Simulation summary

| compound | system | functional | remark | result |
|---|---|---|---|---|
| hydroxylated α-cristobalite SiO₂(101) (single silanols, 4.9 OH/nm²) | band of the rock of CH3 bonded to Al (5 modes per cell) at the reacting site after the step O-SiMe3* + Al2Me6 → O-Al2Me5* + SiMe4 (earlier: SiMe3(NMe2) binds at O-H and loses NMe2 as HNMe2), 1.6 nm² surface cell | r2SCAN+rVV10 | not checked against measurements; the product may have lower forms; less sure, as it couples to atoms that were held | IR intensity per cell from the dynamic dipole normal to the surface 12 km/mol |
| Si(100)-(2×1), with one NH2 and one H on each dimer, and every NH2 on the same side of the row | band of the C-C stretch of CH3 bonded to C (mixed with the N-C stretch of CH2 bonded to C and N; the lower in wavenumber of 2 such; 2 modes per cell) at the reacting site after the step N-H* + Hf(NEtMe)4 → N-Hf(NEtMe)3* + HNEtMe, 1.2 nm² cell | rev-vdW-DF2 | not checked against measurements; the product may have lower forms | IR intensity per cell from the dynamic dipole normal to the surface 5.0 km/mol |
| β-Si3N4(0001) with 6.0 NH2 and 6.0 NH per nm² | band of the bend of CH bonded to two C (the 6th highest in wavenumber of 9 such; one mode per cell) at the reacting site after the step N-H* + SiPh(OMe)3 → N-SiPh(OMe)2* + MeOH, 1.5 nm² cell | DFT (PBEsol) | not checked against measurements; the product may have lower forms; rough, from few k-points | IIR per cell (in-plane, x + y) 17 km/mol |
| amorphous InGaZnO₄ with a surface OH density of 6.9 nm⁻² | band of the skeletal bend at Al bonded to two Cl and two O (mixed with the In-O stretch of OH bonded to Al and In; one mode per cell) at the reacting site before the step O-H* + O-AlCl2* → (O)2AlCl* + HCl (earlier: AlCl3 monomer binds at O-H and loses Cl as HCl), 1.2 nm² surface cell | rev-vdW-DF2 | not checked against measurements; one small patch, and a learned potential made the glass; other bonds also changed, which the equation doesn't show; less sure, as it couples to atoms that were held | IR intensity per cell from the dynamic dipole normal to the surface 35 km/mol |